Computed values

Task: estimate the r2SCAN with HSE06 band edges result for the point defect Li_Mg in CuMg2InS4 (I-42m) (Δμ at the growth limit of lowest defect ΔH_f) (remark: further charges may be stable).
Answer: ΔH_f (E_F = E_VBM + E_g/2) 0.29 eV

Q: What does r2SCAN+rVV10 with HSE06 band edges give for the point defect K_Ba in laurionite-type barium hydroxide iodide (Δμ at the growth limit of lowest defect ΔH_f) (remark: further charges may be stable)?
A: The ΔH_f (E_F = E_VBM + E_g/2) is 0.28 eV.